LuGa₂N₃ [Imm2] was studied in hybrid DFT (HSE06), where its formation energy equals -0.81 eV/atom.

Within HISS, Sr₂Au₃Ge [R-3m] is found to have a volume of 22.9 Å³/atom.

SrCuO6I [P312] (-0.75% uniaxial strain along [1-100]) was studied in DFT (r2SCAN), where its lowest optical phonon at the zone centre (negative if imaginary) equals 122.7 cm⁻¹.

Within AM05, Cs₂SiH₆ [Fm-3m] is found to have a computed band gap of 2.37 eV.

CsYIn₂I₄Br₂ [P1] (uniaxial strain ∥ [001]: -1%) was studied in DFT (r2SCAN), where its volume equals 46.6 Å³/atom.

Within DFT (r2SCAN), MgCu2SnTe4 [I-4] is found to have a computed smallest direct gap of 0.273 eV.

Within hybrid DFT (HSE06), MgZn₄S₂Se₃ [R3m] is found to have a formation energy of -1.02 eV/atom.

MoB₃ [R-3m] was studied in DFT (r2SCAN), where its lowest optical phonon at the zone centre (negative if imaginary) equals 244.8 cm⁻¹.

Within AFQMC, CsK₂H₆N₃ [Cm] is found to have a cohesive energy of 2.979 eV/atom.

ZrTa₃Al₂C₂ [P3m1] was studied in PET-OMAD-S (machine-learned potential) (remark: without LO-TO splitting), where its highest zone-center phonon frequency equals 672 cm-1.

B₄P₂AsSb [Amm2] was studied in DFT (r2SCAN), where its lowest optical phonon at the zone centre (negative if imaginary) equals 120.3 cm⁻¹, its mean lattice thermal conductivity at 300 K equals 187.3 W/(m K) and its mean lattice thermal conductivity at 300 K with a single isotope of each element equals 219.0 W/(m K).

SnSi₇ [P-4m2] (-1.2% (001) biaxial strain) was studied in GFN1-xTB (tight binding), where its volume equals 22.8 Å³/atom.

Ti₂MoGa [P4/mmm] was studied in DFT (PBEsol), where its lowest optical phonon at the zone centre (negative if imaginary) equals 166.6 cm⁻¹, its resistivity from phonons at 300 K (in the basal plane) equals 21.00 μΩ cm, its resistivity from phonons at 300 K (along c) equals 35.84 μΩ cm, its electron-phonon coupling constant λ equals 0.409 and its electrons' mean free path at 300 K equals 5.335 nm.

Within DFT (PBEsol), BeAl₂SiN₄ [I-42m] is found to have an elastic constant C33 of 337.4 GPa, an elastic constant C44 of 194.3 GPa, a Poisson's ratio (Hill average) of 0.234, a longitudinal speed of sound in a polycrystal of 11.03 km/s, a transverse speed of sound in a polycrystal of 6.501 km/s and an elastic Debye temperature of 1015 K.

Ca₂IrH₅ [I4mm] was studied in MACE-MPA-0 (machine-learned potential), where its elastic constant C44 equals 38.34 GPa, its Poisson's ratio (Hill average) equals 0.223, its longitudinal speed of sound in a polycrystal equals 4.661 km/s, its transverse speed of sound in a polycrystal equals 2.783 km/s and its elastic Debye temperature equals 403.1 K.

Within DFT (PBEsol), SrCaAg4S4 [C2/m] is found to have a lowest optical phonon at the zone centre (negative if imaginary) of 44.74 cm⁻¹.

Measurements on SnO2 (tetragonal, P42/mnm) find a density of 6950 kg/m³, or 6.95 g/cm³ (293 K). Within DFT (r2SCAN), SnO₂ [Cc] is found to have a density of 3.735 g/cm³, a mean distance to the nearest neighbour of 1.936 Å, a lattice constant a of 5.662 Å, a lattice constant b of 9.976 Å, a lattice constant c of 9.490 Å and a β of the conventional cell of 90.78 °.

Y₂NiZn [Amm2] was studied in DFT (PBEsol), where its bulk modulus equals 71 GPa.

YVIr₂Al [I-4m2] was studied in PBEsol+DMFT, where its largest lasting moment of a d shell in the paramagnet equals 0.474 μB, its largest instantaneous moment of a d shell equals 1.881 μB and its mass enhancement of the quasiparticles equals 1.211.

Within rMS-RPBEl, Zn₂GaAl [C2/m] is found to have a density of states within about 0.2 eV of the Fermi level of 0.310 states/eV per atom and a mean Fermi velocity of 13.47 10⁵ m/s.

MgP₂O₆ [C2/m] (in the unit cell of MgAs₂O₆) was studied in r2SCAN+D3(BJ) (remark: without LO-TO splitting), where its highest zone-center phonon frequency equals 1234 cm-1.

Within PET-MAD-S 1.6+D3(BJ) (machine-learned potential), In₅AlAs₆ [P3m1] (uniaxial strain ∥ [1-100]: -0.75%) is found to have an energy relative to the unstrained cell of 0.307 meV/atom and a uniaxial stress, positive in tension of -0.528 GPa.

MgHgTe2 [R3m] (on the lattice of MgCdTe2) was studied in revM06, where its computed band gap equals 2.52 eV.

Within SevenNet-0 (machine-learned potential), BeZn₂CdS₄ [P-42m] is found to have a volume of 19.9 Å³/atom.